[DFT-LDA] LaLu3N4 (Pm-3m) (remark: doubtful): Hill-averaged shear modulus G_H = 109.7 GPa, Hill-averaged Young's modulus = 273.1 GPa, isotropic Poisson ratio (VRH) = 0.245, longitudinal sound velocity v_l (polycrystalline) = 5.523 km/s, isotropic aggregate V_S = 3.211 km/s, Debye temperature Θ_D from the average sound velocity = 439.6 K
[PET-OMAD-S (machine-learned potential)] ordered SrTe0.75Se0.25 (Pm-3m): Hill-averaged shear modulus G_H = 22.40 GPa, Hill-averaged Young's modulus = 56.31 GPa, energy relative to the composition-weighted average of SrTe and SrSe in their Fm-3m forms = 26.59 meV atom⁻¹, isotropic Poisson ratio (VRH) = 0.257, longitudinal sound velocity v_l (polycrystalline) = 3.744 km/s, isotropic aggregate V_S = 2.140 km/s
[WC] aluminum sulfide (Al2S3) (R-3c): Hill-averaged shear modulus G_H = 56.82 GPa, Hill-averaged Young's modulus = 143.6 GPa, single-crystal elastic constant C11 = 181.7 GPa, single-crystal elastic constant C12 = 67.45 GPa, single-crystal elastic constant C13 = 58.15 GPa, single-crystal elastic constant C33 = 181.7 GPa
[GGA-PBE] TaNb3O10 (Pm): Hill-averaged shear modulus G_H = 20.83 GPa, Hill-averaged Young's modulus = 47.16 GPa, energy relative to the composition-weighted average of Ta2O5 and Nb2O5 in their Pbam forms = 0.767 meV atom⁻¹
[PET-MAD-S 1.6 (machine-learned potential)] HfZr2N4 (Imma): Hill-averaged shear modulus G_H = 99.24 GPa, Hill-averaged Young's modulus = 259.0 GPa, maximum zone-centre vibrational frequency of the computational cell = 808.0 cm⁻¹, energy relative to the composition-weighted average of Hf3N4 and Zr3N4 in their Fd-3m forms = -7.338 meV atom⁻¹, isotropic Poisson ratio (VRH) = 0.305, longitudinal sound velocity v_l (polycrystalline) = 6.912 km/s
[GFN1-xTB (tight binding)] InGaN2 (Cm): Hill-averaged shear modulus G_H = 37.92 GPa, Hill-averaged Young's modulus = 99.30 GPa, isotropic Poisson ratio (VRH) = 0.309, empirical-model Hv = 5.726 GPa, longitudinal sound velocity v_l (polycrystalline) = 4.820 km/s, isotropic aggregate V_S = 2.533 km/s
[PET-OMAD-S (machine-learned potential)] MoW2GeSi5 (Cm): Hill-averaged shear modulus G_H = 159.4 GPa, Hill-averaged Young's modulus = 380.0 GPa, maximum zone-centre vibrational frequency of the computational cell = 414.3 cm⁻¹, energy relative to the composition-weighted average of W3GeSi5 and Mo3GeSi5 in their Cm forms = -0.761 meV atom⁻¹
[GFN1-xTB (tight binding)] ordered Sn0.25Ge0.375Si0.375 (P3m1): Hill-averaged shear modulus G_H = 28.33 GPa, Hill-averaged Young's modulus = 74.72 GPa, single-crystal elastic constant C11 = 107.3 GPa, single-crystal elastic constant C12 = 50.12 GPa, single-crystal elastic constant C13 = 43.18 GPa, single-crystal elastic constant C33 = 131.3 GPa
[PET-MAD-S 1.6 (machine-learned potential)] Nb2W3 (Fmmm): Hill-averaged shear modulus G_H = 81.86 GPa, Hill-averaged Young's modulus = 213.7 GPa, isotropic Poisson ratio (VRH) = 0.305, longitudinal sound velocity v_l (polycrystalline) = 4.468 km/s, isotropic aggregate V_S = 2.365 km/s, Debye temperature Θ_D from the average sound velocity = 307.7 K
[PET-OMat-S (machine-learned potential)] Sc2GaBAl4N8 (I-4m2): Hill-averaged shear modulus G_H = 71.14 GPa, Hill-averaged Young's modulus = 188.5 GPa, maximum zone-centre vibrational frequency of the computational cell = 732.3 cm⁻¹
[GGA-PBE] BaSrHfTiO6 (F-43m): Hill-averaged shear modulus G_H = 99.91 GPa, Hill-averaged Young's modulus = 249.0 GPa, maximum zone-centre vibrational frequency of the computational cell = 789.2 cm⁻¹, isotropic Poisson ratio (VRH) = 0.246, longitudinal sound velocity v_l (polycrystalline) = 6.639 km/s, isotropic aggregate V_S = 3.853 km/s
[MACE-MPA-0 (machine-learned potential)] SiGe3N4O2 (P1): Hill-averaged shear modulus G_H = 61.92 GPa, Hill-averaged Young's modulus = 152.7 GPa, maximum zone-centre vibrational frequency of the computational cell = 915.2 cm⁻¹, energy relative to the composition-weighted average of Si2N2O and Ge2N2O in their Cmc21 forms = 0.322 meV atom⁻¹, isotropic Poisson ratio (VRH) = 0.233, longitudinal sound velocity v_l (polycrystalline) = 6.628 km/s
[PET-OMat-S (machine-learned potential)] YInSc3AlN6 (Cm): Hill-averaged shear modulus G_H = 105.1 GPa, Hill-averaged Young's modulus = 259.8 GPa, maximum zone-centre vibrational frequency of the computational cell = 621.6 cm⁻¹, energy relative to the composition-weighted average of Y2Sc3AlN6 and In2Sc3AlN6 in their Cm forms = -9.600 meV atom⁻¹, isotropic Poisson ratio (VRH) = 0.236, longitudinal sound velocity v_l (polycrystalline) = 7.641 km/s
[MACE-MPA-0 (machine-learned potential)] SiC3O8 (C2): Hill-averaged shear modulus G_H = 82.25 GPa, Hill-averaged Young's modulus = 183.3 GPa, maximum zone-centre vibrational frequency of the computational cell = 1219 cm⁻¹, energy relative to the composition-weighted average of SiO2 and CO2 in their P41212 forms = 32.72 meV atom⁻¹, isotropic Poisson ratio (VRH) = 0.115, longitudinal sound velocity v_l (polycrystalline) = 8.061 km/s
[DFT-LDA] ordered HgSe0.25S0.75 (P-43m) (remark: doubtful): Hill-averaged shear modulus G_H = 12.95 GPa, Hill-averaged Young's modulus = 36.40 GPa, isotropic Poisson ratio (VRH) = 0.405, longitudinal sound velocity v_l (polycrystalline) = 3.208 km/s, isotropic aggregate V_S = 1.279 km/s, Debye temperature Θ_D from the average sound velocity = 146.3 K
[GGA-PBEsol] PbSn3O8 (Cmmm): Hill-averaged shear modulus G_H = 73.08 GPa, Hill-averaged Young's modulus = 192.3 GPa
[GGA-PBEsol] ordered In0.8Ga0.2Sb (Imm2): Hill-averaged shear modulus G_H = 22.46 GPa, Hill-averaged Young's modulus = 57.84 GPa, isotropic Poisson ratio (VRH) = 0.288, empirical-model Hv = 3.391 GPa, longitudinal sound velocity v_l (polycrystalline) = 3.631 km/s, isotropic aggregate V_S = 1.983 km/s
[MACE-MPA-0 (machine-learned potential)] CaZn2AsSb (P3m1): Hill-averaged shear modulus G_H = 20.93 GPa, Hill-averaged Young's modulus = 54.89 GPa, single-crystal elastic constant C11 = 85.33 GPa, single-crystal elastic constant C12 = 32.76 GPa, single-crystal elastic constant C13 = 30.13 GPa, single-crystal elastic constant C33 = 79.92 GPa
[MEAM (force field)] Co2Cu (C2/m): Hill-averaged shear modulus G_H = 69.58 GPa, Hill-averaged Young's modulus = 183.9 GPa, isotropic Poisson ratio (VRH) = 0.322, longitudinal sound velocity v_l (polycrystalline) = 5.502 km/s, isotropic aggregate V_S = 2.820 km/s, Debye temperature Θ_D from the average sound velocity = 416.9 K
[vdW-DF-cx] AgGaOS (Pmm2): Hill-averaged shear modulus G_H = 15.28 GPa, Hill-averaged Young's modulus = 43.31 GPa
[MACE-MPA-0 (machine-learned potential)] CoMg2Zn2O5 (Imm2): Hill-averaged shear modulus G_H = 73.07 GPa, Hill-averaged Young's modulus = 189.6 GPa, maximum zone-centre vibrational frequency of the computational cell = 493.9 cm⁻¹, energy relative to the composition-weighted average of CoZn4O5 and CoMg4O5 in their Immm forms = -6.195 meV atom⁻¹
[PET-OMAD-S+D3(BJ) (machine-learned potential)] Mg2ZnSi3N6 (Cm): Hill-averaged shear modulus G_H = 83.14 GPa, Hill-averaged Young's modulus = 214.7 GPa, maximum zone-centre vibrational frequency of the computational cell = 1036 cm⁻¹, energy relative to the composition-weighted average of ZnSiN2 and MgSiN2 in their R3m forms = -8.648 meV atom⁻¹
[PET-OMat-S+D3(BJ) (machine-learned potential)] Sn3S5Se (Cm): Hill-averaged shear modulus G_H = 19.69 GPa, Hill-averaged Young's modulus = 49.73 GPa, isotropic Poisson ratio (VRH) = 0.263
[PET-OMAD-S (machine-learned potential)] RuCuAl2 (P4/mmm): Hill-averaged shear modulus G_H = 85.78 GPa, Hill-averaged Young's modulus = 218.2 GPa, single-crystal elastic constant C11 = 240.5 GPa, single-crystal elastic constant C12 = 125.3 GPa, single-crystal elastic constant C13 = 111.2 GPa, single-crystal elastic constant C33 = 259.2 GPa
[GFN1-xTB (tight binding)] Al2GaBAs4 (P-42m): Hill-averaged shear modulus G_H = 35.04 GPa, Hill-averaged Young's modulus = 91.45 GPa, maximum zone-centre vibrational frequency of the computational cell = 466.8 cm⁻¹, energy relative to the composition-weighted average of Al3GaAs4 and GaB3As4 in their P-43m forms = 26.57 meV atom⁻¹, isotropic Poisson ratio (VRH) = 0.305, empirical-model Hv = 5.291 GPa
[PET-OMAD-S (machine-learned potential)] MgZnCd8Se10 (Pm): Hill-averaged shear modulus G_H = 15.14 GPa, Hill-averaged Young's modulus = 41.36 GPa, maximum zone-centre vibrational frequency of the computational cell = 283.8 cm⁻¹, energy relative to the composition-weighted average of MgCd4Se5 and ZnCd4Se5 in their Cm forms = -0.407 meV atom⁻¹, isotropic Poisson ratio (VRH) = 0.366, longitudinal sound velocity v_l (polycrystalline) = 3.643 km/s
[MEAM (force field)] PdNi4 (R-3m): Hill-averaged shear modulus G_H = 78.53 GPa, Hill-averaged Young's modulus = 206.7 GPa, single-crystal elastic constant C11 = 320.6 GPa, single-crystal elastic constant C12 = 137.6 GPa, single-crystal elastic constant C13 = 111.9 GPa, single-crystal elastic constant C33 = 323.0 GPa
[PBEsol+D3] CdHg4Te5 (I-4m2) (remark: doubtful): Hill-averaged shear modulus G_H = 11.68 GPa, Hill-averaged Young's modulus = 32.48 GPa, single-crystal elastic constant C11 = 68.52 GPa, single-crystal elastic constant C12 = 34.45 GPa, single-crystal elastic constant C13 = 45.31 GPa, single-crystal elastic constant C33 = 58.05 GPa; vs measured: Hg0.8Cd0.2Te (alloy, F-43m): Young's modulus 48.1 GPa (single crystal, (111) face, Bridgman-grown)
[MACE-MPA-0 (machine-learned potential)] PtPdSi (I-4m2) (remark: doubtful): Hill-averaged shear modulus G_H = 48.81 GPa, Hill-averaged Young's modulus = 133.3 GPa, single-crystal elastic constant C11 = 234.1 GPa, single-crystal elastic constant C12 = 130.7 GPa, single-crystal elastic constant C44 = 46.96 GPa, isotropic Poisson ratio (VRH) = 0.365
[SevenNet-0 (machine-learned potential)] CoNiGeSi (Pmm2) (remark: doubtful: it relaxed to a cell whose proportions differ from the given one's by over 8%): Hill-averaged shear modulus G_H = 47.62 GPa, Hill-averaged Young's modulus = 131.8 GPa, isotropic Poisson ratio (VRH) = 0.384, longitudinal sound velocity v_l (polycrystalline) = 5.835 km/s, isotropic aggregate V_S = 2.535 km/s, Debye temperature Θ_D from the average sound velocity = 370.0 K
[GGA-PBE] In4P2AsSb (Pmm2) (remark: doubtful): Hill-averaged shear modulus G_H = 25.50 GPa, Hill-averaged Young's modulus = 65.27 GPa, isotropic Poisson ratio (VRH) = 0.280, empirical-model Hv = 3.850 GPa, longitudinal sound velocity v_l (polycrystalline) = 4.068 km/s, isotropic aggregate V_S = 2.250 km/s
[MEAM (force field)] CoCu (Pmmn): Hill-averaged shear modulus G_H = 63.93 GPa, Hill-averaged Young's modulus = 169.7 GPa, isotropic Poisson ratio (VRH) = 0.327, longitudinal sound velocity v_l (polycrystalline) = 5.346 km/s, isotropic aggregate V_S = 2.709 km/s, Debye temperature Θ_D from the average sound velocity = 398.5 K